First-principles data

Q: What does GGA-PBEsol give for the calcium scandium tantalum oxide Ca$_2$ScTaO$_6$ (P4/mmm) (remark: doubtful)?
A: The electron band mass is 0.42 m₀.

Task: estimate the PW91 result for a free-standing 2D crystal of indium monoselenide.
Answer: electron band mass 0.18 m₀

Task: estimate the DFT-LDA result for trigonal Se (P3121) (-1% uniaxial strain along [11-20]) (remark: doubtful: it relaxed to a cell whose proportions differ from the given one's by over 8%).
Answer: electron band mass 0.05 m₀

Q: What does rev-vdW-DF2 give for nickel phosphorus triselenide (R3) (+0.75% biaxial strain in the (0001) plane) (remark: doubtful: the gap is so narrow that the bands may be inverted)?
A: The electron band mass is 0.58 m₀.

Task: estimate the DFT-LDA result for CsKF2 (P4/mmm).
Answer: electron band mass 0.48 m₀

Q: What does PBE+D3(BJ) give for Na$_7$AgB$_4$O$_{10}$ (P1)?
A: The electron band mass is 0.56 m₀.

Task: estimate the GGA-PBE result for MgSbF$_5$ (P2$_1$/c) (+1.6% biaxial strain in the (010) plane).
Answer: electron band mass 0.91 m₀

Task: estimate the mBJ result for Li2ScBiS4 (C2/m) (remark: doubtful).
Answer: electron band mass 1.12 m₀